DFT results

HfCoAl₂ [No. 123]
functional: HSE12s
density of states N(E) averaged over approximately E_F ± 0.4 eV: 0.346 states/eV per atom
spin polarisation in the vicinity of the Fermi level: -8.87 %
largest on-site spin moment: 1.890 μB

Ti2VB2 [P4/mbm]
functional: LAK
density of states N(E) averaged over approximately E_F ± 0.4 eV: 0.840 states/eV per atom

Sc₂SbS [No. 166]
functional: r2SCAN-L
density of states N(E) averaged over approximately E_F ± 0.4 eV: 0.470 states/eV per atom

Y₃RhSi₃ [No. 2], Ge atom occupying a Si lattice site (Ge_Si) (next to 1 Rh, 1 Si and 7 Y), 1 out of 12
functional: r2SCAN meta-GGA
density of states N(E) averaged over approximately E_F ± 0.4 eV: 0.543 states/eV per atom

hP12-WB2 [P63/mmc]
functional: HSE06 hybrid DFT
density of states N(E) averaged over approximately E_F ± 0.4 eV: 0.224 states/eV per atom

HfZr₃Zn₈ [No. 156]
functional: HISS
density of states N(E) averaged over approximately E_F ± 0.4 eV: 0.741 states/eV per atom

Ga₈Al₃ [No. 12], neutral Ga vacancy defect (v_Ga) (site 2 of 4), 44-atom supercell
functional: r2SCAN meta-GGA
density of states N(E) averaged over approximately E_F ± 0.4 eV: 0.358 states/eV per atom

NiAl₇ [No. 225], neutral Ni vacancy defect (v_Ni), 64-atom supercell
functional: DFT-LDA
remark: doubtful
density of states N(E) averaged over approximately E_F ± 0.4 eV: 0.450 states/eV per atom

TaSn₂S₃Se₃ [No. 156], neutral Ta vacancy defect (v_Ta), 36-atom supercell
functional: r2SCAN+D3(BJ)
density of states N(E) averaged over approximately E_F ± 0.4 eV: 0.164 states/eV per atom

UCuSb [No. 194], Y atom occupying a U lattice site (Y_U), 1 out of 12
functional: DFT (PBEsol)
density of states N(E) averaged over approximately E_F ± 0.4 eV: 1.530 states/eV per atom
spin polarisation in the vicinity of the Fermi level: 29.04 %
cell spin magnetic moment: 20.86 μB
largest on-site spin moment: 2.015 μB

TaWSe₂Te₂ [No. 156], neutral Se-on-Te antisite (Se_Te) (site 4 of 4), 36-atom supercell
functional: HISS
density of states N(E) averaged over approximately E_F ± 0.4 eV: 0.317 states/eV per atom

Zr₅Ti₃N₈ [No. 10]
functional: HSE06 hybrid DFT
density of states N(E) averaged over approximately E_F ± 0.4 eV: 0.311 states/eV per atom